Calculated properties

crystal & method & r2SCAN electronic dielectric constant \\
\hline
chalcopyrite AgAlTe$_{2}$ & DFT-r2SCAN & 7.53 \\